compound  symmetry  case  method  remark  ΔE_B(Ti 2p) relative to Ti_Si (q = 0) [eV]
4H-SiC  P63mc  Be on Si's site next to Ti on Si's site, 4H polytype, charge -2, on the Si site with 4 C at 1.89 to 1.90 Å and the Si site with 4 C at 1.88 to 1.89 Å, atom: Ti with 4 C at 1.93 to 2.09 Å, part of the defect  HSE06 ΔSCF on r2SCAN geometries  such values missed their lab check, which had only other elements  -1.09